DFT results

Calculations on BiGaS$_3$ in P2$_1$/m with r2SCAN+rVV10 yield a formation energy of -0.57 eV atom⁻¹.

Calculations on alpha-molybdenum disilicide in I4/mmm with r2SCAN meta-GGA yield a G-modulus of 196 GPa and a Young's modulus E of 454 GPa. In the lab, MoSi2 (I4/mmm) shows a shear modulus of 164.8 GPa (tetragonal, sample density 5.991 g/cm3, about 96% dense) and a Young's modulus of 407 GPa.

Calculations on CaCrF$_6$ in R$\bar{3}$ with HSE06 hybrid DFT yield a formation energy of -3.20 eV atom⁻¹.

Calculations on Cu$_2$HgGeSe$_2$S$_2$ in C2 with r2SCAN meta-GGA yield a formation energy of -0.34 eV atom⁻¹.

With PBEsol+DMFT at 600 K with a fixed double counting, paramagnetic, we obtain for Ta$_3$Co$_3$C in Fd$\bar{3}$m (double counting: fixed, kelvin: 600) a gap in the paramagnetic DMFT spectral function of 0.0 eV, a mass renormalisation factor within DMFT of 1.40, a coefficient of the T-linear electronic heat capacity per formula unit in DMFT of 17.8 mJ/(mol K²), a largest persistent on-site moment along one axis in the paramagnetic DMFT solution of 0.30 Bohr magnetons and a maximum DMFT instantaneous local moment √⟨m_z²⟩ of 1.50 Bohr magnetons.

With r2SCAN meta-GGA, we obtain for Ta$_5$Ge$_3$ in I4/mcm a density ρ of 14.15 g/cm^3, a signed distance to the hull of all other phases (positive above) of 21 meV per atom, an atomisation energy per atom of 6.82 eV atom⁻¹ and a DOS(E$_F$) of 0.41 per eV per atom.

Calculations on the (010) surface of gallia in Cc with r2SCAN meta-GGA yield an E$_{surf}$ of 0.48 J/m2.

With r2SCAN meta-GGA, we obtain for Co$_2$AlSi in Fm$\bar{3}$m a largest atom-resolved magnetic moment of 0.74 Bohr magnetons, a saturation magnetisation μ_0M_s of 0.33 T, a magnitude of the spin polarization at the Fermi level of 56 % and an energy change from FM to the most stable non-FM ordering of 59 meV per magnetic atom.

Calculations on Cd5Se4S in P3m1 with G₀W₀@r2SCAN (with r2SCAN's spin-orbit coupling added) yield a computed smallest direct gap from G0W0 with spin-orbit coupling of 1.68 eV and a computed ΔE$_g$ (direct minus fundamental, SOC-corrected G0W0) of 0.00 eV.

With r2SCAN+U, we obtain for NiGeTeO$_6$ in P$\bar{3}$1c a K$_0$ of 160 GPa.

With r2SCAN meta-GGA, we obtain for the (311) surface of Sr6ZrO8 in Fm-3m (remark: may be polar) an E$_{surf}$ of 1.19 J/m2.

Calculations on Ti$_2$VO$_6$ in P4$_2$/mnm with r2SCAN+U yield a magnetization M of 0.00 μB per atom.

With AMSET (on r2SCAN's bands), we obtain for ZnAl$_4$As$_4$Se in R3m an electron mobility in the cell of 239.8 cm²/(V s) and a hole mobility μ$_p$ in the solar cell of 113.3 cm²/(V s).

With GW (G₀W₀@HSE06), we obtain for CdBeS2 in Pna21 a computed band gap E$_g$ of 4.27 eV.

With r2SCAN meta-GGA, we obtain for Ca$_2$Pd$_3$Cu in R$\bar{3}$m a computed band gap E$_g$ of 0.00 eV.

Calculations on Zr$_6$Os$_7$Ga$_{16}$ in Fm$\bar{3}$m with r2SCAN meta-GGA yield an atomic volume of 16.3 Å³ per atom.